nitrided SiO2 on Si(001), regular Si-Si bond with added 2 F (charge 0; 1.3 Å into the Si from the interface; nearest its centre are Si at 1.1 Å, F at 1.2 Å and O at 1.9 Å) in a stack by PBEsol on HSE06 geometries (remark: atoms' shifts narrowly missed their lab check; one small model of the interface) → defect-induced Si 2p BE shift in the initial-state approximation (one atom, 3.1 Å from the defect center) -0.04 eV, defect-induced Si 2p BE shift in the initial-state approximation (one atom, 3.4 Å from the defect center) 0.09 eV, defect-induced N 1s BE shift in the initial-state approximation (one atom, 3.7 Å from the defect center) -0.01 eV, initial-state contribution to the defect-induced Si 2p binding-energy shift ΔEB, averaged over 2 atoms 3.8 Å from the defect center (algebraically lower of 2 distinct shifts at that distance) 0.01 eV, initial-state Si 2p BE shift due to the defect for the atom with the higher of 2 distinct values 3.8 Å from its center 0.10 eV, defect-induced Si 2p BE shift in the initial-state approximation (one atom, 4.2 Å from the defect center) -0.10 eV